compound	case	functional	remark	E_coads of both molecules before reaction (negative if bound) [eV]	overall reaction energy, separated reactants to separated products [eV]	overall reaction energy at the most favorable site found, separated reactants to separated products [eV]	energy of the adsorbed product state with respect to the separated reactants [eV]
low-cristobalite SiO2(101) with 4.9 F per nm²	etch step (*O)2SiF2 + HF(g) + H2O(g) → (*O)SiF3 + *OH + H2O(g) (HF breaking the Si-O back bond, with H2O as the proton's relay; once the site has reacted with 1 HF), surface unit cell of 1.63 nm²	ωB97M-V//r2SCAN+rVV10	not checked against measurements	-0.82	-0.21	-0.46	-0.69